{"compound": "Ca3Cu4Zn4", "space_group": "Immm", "system": "(110) surface", "method": "DFT-r2SCAN", "work function [eV]": 3.0}
{"compound": "IO₇Sb₅", "space_group": "Pnn2, #34", "method": "r2SCAN with independent particles and HSE06's gap, at 589 nm", "birefringence at 589 nm, if that lies below the direct gap": 0.052, "refractive index at 589 nm, if that lies below the direct gap": 2.22}
{"compound": "ScSnTh", "space_group": "P6₃/mmc, #194", "method": "Ziman's formula (on r2SCAN's electron-phonon coupling, with PBEsol's spin-orbit correction)", "rise of the phonon-limited resistivity with temperature at 300 K in r2SCAN, with any correction for spin-orbit coupling [% per K]": 0.349}
{"compound": "Ge₂Ni₄Sc₃Si₂", "space_group": "Immm, #71", "method": "DFT-r2SCAN", "shear modulus [GPa]": 96, "Young's modulus [GPa]": 236}
{"compound": "HgO₄Te", "space_group": "P2/c, #13", "method": "HSEsol", "electronic permittivity": 3.86, "lowest optical vibration at Γ [cm⁻¹]": 52, "highest vibration at Γ, with the longitudinal shift [cm⁻¹]": 847}
{"compound": "BaBiAs2", "space_group": "C2/m", "method": "r2SCAN+rVV10", "density [g/cm³]": 6.75, "energy above competing phases [meV/atom]": 29, "cohesive energy [eV/atom]": 3.44, "states at Fermi level [per eV per atom]": 0.11}
{"compound": "atokite (Pd₃Sn)", "method": "r2SCAN, with independent particles", "film's extinction coefficient k at 193 nm": 1.64, "film's refractive index n at 193 nm": 1.50}
{"compound": "BaMg₄Tl₂", "space_group": "P4₂/mnm, #136", "method": "DFT-r2SCAN", "calculated band gap [eV]": 0.0}
{"compound": "ordered Sb₂Te₁.₅S₁.₅", "space_group": "R3m, #160", "method": "r2SCAN+D4", "net moment [μB per atom]": 0.0}
{"compound": "Ni₂O₇V₂", "space_group": "P2₁/c, #14", "method": "r2SCAN+U", "density [g/cm³]": 4.40, "energy above competing phases [meV/atom]": -5}
{"compound": "F₆NaNiTl", "space_group": "P3̄1c, #163", "method": "r2SCAN+U", "volume [Å³ per atom]": 14}
{"compound": "ordered GeSe₀.₅S₀.₅", "space_group": "P2₁/m, #11", "method": "DFT-r2SCAN", "bulk modulus [GPa]": 21}
{"compound": "NiGa2O4", "space_group": "Imma", "method": "r2SCAN+U", "volume [Å³ per atom]": 10}
{"compound": "Ba₂O₈Si₂V", "space_group": "P4bm, #100", "method": "r2SCAN+U, with HSE06's ε∞", "static permittivity": 11}
{"compound": "AlFGeSr", "space_group": "P4/nmm, #129", "method": "Boltzmann equation in the hybrid HSE06", "share of the lattice thermal conductivity that is tunnelling between modes at 300 K by the Boltzmann equation in HSE06 [%]": 2.86, "mean width of the phonons, as a share of their frequency, at 300 K by the Boltzmann equation in HSE06 [%]": 1.80}
{"compound": "α-BLi₃O₃", "method": "the Bethe-Salpeter equation (on r2SCAN's bands)", "binding energy of the lowest singlet exciton by the Bethe-Salpeter equation [eV]": 1.469, "height of the lowest singlet exciton above the lowest triplet [meV]": 201.6, "best-polarised oscillator strength of the first bright exciton [per nm³]": 1.0, "total oscillator strength of the first bright exciton [per nm³]": 0.32, "separation of the lowest singlet from the first that isn't dark [meV]": 15, "height of the first bright exciton above the lowest singlet [meV]": 752}
{"compound": "BCoW", "space_group": "Pnma, #62", "method": "isotropic Eliashberg theory in PBEsol", "superconducting temperature by isotropic Eliashberg theory [K]": 0.0}
{"compound": "P₂Sr", "space_group": "P2₁/c, #14", "method": "r2SCAN+rVV10", "energy of formation [eV per atom]": -1.0}
{"compound": "FeNaO₄Sn", "space_group": "Pmc2₁, #26", "method": "r2SCAN+U", "volume [Å³ per atom]": 11}
{"compound": "ClGdMoO₄", "space_group": "C2/m, #12", "method": "Boltzmann equation in r2SCAN+U", "share of the lattice thermal conductivity that is tunnelling between modes at 300 K by the Boltzmann equation in r2SCAN+U [%]": 16.00, "mean width of the phonons, as a share of their frequency, at 300 K by the Boltzmann equation in r2SCAN+U [%]": 4.30}
{"compound": "PdSb₂Sm(103) surface", "space_group": "P4/nmm, #129", "method": "DFT-r2SCAN", "surface energy [J/m²]": 0.8}
{"compound": "Hf₃InN", "space_group": "Cmcm, #63", "method": "r2SCAN, from the optical spectrum", "plasma energy of the free electrons [eV]": 3.81}
{"compound": "orthorhombic perovskite O₃SrZr", "space_group": "Pnma, #62", "method": "r2SCAN+rVV10", "shear modulus [GPa]": 90, "Young's modulus [GPa]": 229, "measured": "Young's modulus 169.5 GPa (perovskite, ceramic, pressureless sintered, nanoindentation)"}
{"compound": "HfNaO₆SrTa", "space_group": "Pc, #7", "method": "DFT-r2SCAN", "volume [Å³ per atom]": 13}
{"compound": "GeO₆TeZn(0001) surface", "space_group": "P312, #149", "method": "r2SCAN+rVV10", "ionization potential [eV]": 7.9}
{"compound": "HfO₃Rb₂", "space_group": "Cmcm, #63", "method": "r2SCAN0", "net moment [μB per atom]": 0.0}
{"compound": "As₃ClMn₅O₁₂", "space_group": "P6₃/m, #176", "system": "temperature: 300, mass of: Cl, mass: 195.0", "method": "Boltzmann equation in r2SCAN+U, with Cl's mass set to 195", "remark": "without scattering by spins", "lattice thermal conductivity along b at 300 K by the Boltzmann equation in r2SCAN+U, with one element's mass changed [W/(m K)]": 1.58, "lattice thermal conductivity along c at 300 K by the Boltzmann equation in r2SCAN+U, with one element's mass changed [W/(m K)]": 3.66}
{"compound": "La₂Th₃", "space_group": "R3̄m, #166", "method": "the bands' velocities (r2SCAN, with PBEsol's spin-orbit correction)", "plasma energy in r2SCAN, with any correction for spin-orbit coupling [eV]": 3.81}
{"compound": "PrPtSb", "space_group": "P6₃mc, #186", "method": "DFT-r2SCAN", "remark": "4f moments left out", "net moment [μB per atom]": 0.0}
{"compound": "AlO₃Si", "space_group": "P3̄1m, #162", "method": "DFT-r2SCAN", "bulk modulus [GPa]": 167}
{"compound": "ordered Hg₀.₂Cd₀.₈Te", "space_group": "R3m, #160", "method": "AMSET without the carriers' screening of phonons (r2SCAN's bands fitted to HSE06's, with spin-orbit coupling)", "mobility of holes at 600 K by AMSET [cm²/(V s)]": 26, "peak power factor with holes at 600 K by AMSET [μW/(cm K²)]": 5.3, "Seebeck coefficient with 10¹⁹ holes per cm³ at 600 K by AMSET [μV/K]": 313, "peak figure of merit with holes at 600 K for an assumed lattice": 0.26, "mobility of holes at 600 K by AMSET along the second-best axis [cm²/(V s)]": 34, "rate at which polar phonons scatter holes in the pure crystal at 600 K [per ps]": 115.1}
{"compound": "Al₁₆Ni₃Y₄", "space_group": "P4/mmm, #123", "method": "DFT-r2SCAN", "energy of formation [eV per atom]": -0.5}